* silicon-rich hydrogenated amorphous silicon nitride (SiN:H) with 13% H (modelled as Si52N56H16), reaction Si-N + HBr → Si-Br + H-N of one molecule with one Si-N bond, at one 1.73 Å bond picked as typical, with the attacked Si bonded to 1 H and 3 N, and the leaving N to 1 H and 2 Si at angles of 107° and 149° to the bond: PBE0-D3(BJ) on r²SCAN+rVV10 geometries (remark: the same calculation in r2SCAN+rVV10 missed its lab check on reaction energies; the glass is a bond-switching model; the molecule falls apart with no barrier; the attacked bond doesn't fully break) energy of the product minus that of the free molecule plus the empty glass -0.31 eV
* elementary step SiH₂OC(CF₃)(CHC(CF₃)(O))* → SiH₂* + hfac* over Ir(100), hfac: hexafluoroacetylacetonate: r²SCAN+rVV10//rev-vdW-DF2 (remark: not checked against measurements) energy of reaction with all species adsorbed separately -0.18 eV
* elementary step SiIN(C(CH₃)(NCH₃))(CH₃)* → I* + SiN(C(CH₃)(NCH₃))(CH₃)* on Ni/Si-terminated NiSi(010), axis setting b < a < c: RPBE//rev-vdW-DF2 (remark: not checked against measurements) energy of reaction with all species adsorbed separately -0.54 eV
* bare Si₀.₅Ge₀.₅(100) with buckled dimers (p(2×2)), etch step (*Ge)(*Si)(*SiI)GeI → (*Ge)(*Si)GeI2 + *Si (I moving from its neighbour; once the site has reacted with 1 I2), computational cell spanning 1.22 nm² in the surface plane: r²SCAN+rVV10 (remark: not checked against measurements; one random arrangement of the alloy; other bonds change too; the product isn't quite the equation's) reaction energy 0.34 eV
* α-cristobalite SiO2(101) with 4.9 single silanols per nm², reaction O-SiMe3* + Zr(NMe2)4 → O-Zr(NMe2)3* + SiMe3(NMe2) (inhibitor's displacement; following O-H* + SiMe3(NMe2) → O-SiMe3* + HNMe2; the grafted Si is bonded to one O of the surface), 1.63 nm² cell: ωB97M-V//r²SCAN+rVV10 (remark: not checked against measurements; other bonds change too) energy of the separated products relative to the separated reactants -2.11 eV, reaction energy to the adsorbed product state, referenced to the separated reactants, before desorption -1.48 eV
* amorphous WO3, reaction W-O + HBr → W-Br + H-O of one molecule with one W-O bond, at one 1.7 Å bond picked for a low transition state, with the attacked W bonded to 4 O, and the leaving O to 1 W: PBE0-D3(BJ) on r²SCAN+rVV10 geometries (remark: the same calculation in r2SCAN+rVV10 missed its lab check on reaction energies; a learned potential made the glass; other bonds change too; its cells are open ones, with large voids; the search is unsure in glasses with a metal; the molecule splits at another bond first; the attacked bond doesn't fully break) energy of the product minus that of the free molecule plus the empty glass -1.21 eV
* *CH₃N(CH₃)CHCH → *CH₃N(CH₂)CHCH + *H on the Co/Si-terminated CoSi₂(110) facet: r²SCAN+rVV10//rev-vdW-DF2 (remark: not checked against measurements) energy of reaction with all species adsorbed separately -0.05 eV
* amorphous Si2N2O with 1.7 NH2, 3.4 OH and 3.4 NH per nm², etch step (*O)2Si(OH)2 + H2O(g) → (*O)Si(OH)3 + *OH (H2O breaking the Si-O back bond, with a neighbouring group of the surface as the proton's relay; once the site has reacted with 1 H2O), at the Si that starts bonded to O at 1.60, O at 1.63, O at 1.63 and O at 1.63 Å, whose 1.63 Å bond breaks, 1.18 nm² cell: RPBE//r²SCAN+rVV10 (remark: not checked against measurements; its edge-sharing tetrahedra may be unusually reactive; one patch of a glass that a learned potential made; one site of one small amorphous model; the surface is metastable, as it has a lower form) reaction energy ΔE_r (product relative to isolated reactants) -0.18 eV
* Cl-terminated Ge(100)-(2×1) (one Cl per dimer atom), etch step (*Ge)GeCl3 + HF(g) → *GeH + GeCl3F(g) (HF breaking the last Ge-Ge back bond; once the site has reacted with 2 Cl2), computational cell spanning 1.28 nm² in the surface plane: rev-vdW-DF2//r²SCAN+rVV10 (remark: not checked against measurements; includes the strain of a crowded layer; may include the relief of strain in an etched pit) ΔE_rxn with reactants and products at infinite separation -1.02 eV
* SiCl₂(CH₃)₂* dissociation into SiCl₂CH₃* and CH₃* on Cu(111): rev-vdW-DF2 (remark: not checked against measurements) energy of reaction with all species adsorbed separately 0.50 eV
* reaction CHC* → CH* + C* on Sc/Si-terminated ScSi(010) (axes c < a < b): RPBE//rev-vdW-DF2 (remark: not checked against measurements) energy of reaction with all species adsorbed separately 0.80 eV
* the reaction H2* → 2 H* on Ru(0001) precovered with 3.1 Me-amd per nm², 1.59 nm² cell, Me-amd: N,N'-dimethylacetamidinate: r²SCAN+rVV10//rev-vdW-DF2 (remark: not checked against measurements; an adsorbed state may be short-lived) energy of reaction with all species adsorbed separately -0.90 eV
* the reaction AlH(CH2CHCH2)* → AlH* + CH2CHCH2* on Al-terminated Ni2Al3(10-11): rev-vdW-DF2 (remark: this method puts whole depositions too far uphill) energy of reaction with all species adsorbed separately -0.32 eV
* clean InN(0001)-2×2 with In adatoms, reaction C3H8(g) → CH(CH3)2* + H* (dissociative adsorption; CH(CH3)2 goes to the In adatom and H to the In rest atom) at an adatom and the nearest rest atom (bare In and bare In), 1.30 nm² cell: RPBE//r²SCAN+rVV10 (remark: not checked against measurements; its electronic state is in doubt) ΔE_rxn from the separated reactants to the product 0.44 eV
* surface reaction HF(ads) → F(ads) + H(ads) on Al/Ru-terminated RuAl(110): r²SCAN+rVV10//rev-vdW-DF2 (remark: not checked against measurements; the slab's lower magnetic state isn't used) energy of reaction with all species adsorbed separately -1.37 eV
* the reaction Zr(N(CH3)2)3(Cp)* → Zr(cyclo[CCHCHCHCH])(N(CH3)2)3* + H* on Si-terminated ZrSi2(021) (axes c < a < b): r²SCAN+rVV10//rev-vdW-DF2 (remark: this method puts whole depositions too far uphill) energy of reaction with all species adsorbed separately -1.29 eV